Simulation summary

r2SCAN run on amorphous InGaZnO4 (cooled at 3 K/ps), Zn atom (neighbours O at 1.90, 1.92, 2.02 and 2.41 Å; nearest metal In at 3.01 Å; 2.5 Å from the defect) at an O vacancy (charge +2; the missing O was bonded to 2 In and 1 Zn; nearest metals In at 2.2 Å, Zn at 2.5 Å, Ga at 2.9 Å, In at 3.4 Å and Zn at 3.5 Å) (remark: not checked against measurements; a learned potential made the glass; without the cell's charged background, about 0.2 eV higher per unit of positive charge; with the core hole its sign may differ) finished: initial-state Zn 1s binding-energy shift (relative to its element's mean in the defect-free film) = 0.87 eV, initial-state Zn 1s binding-energy shift (relative to the same atom without the defect) = 0.96 eV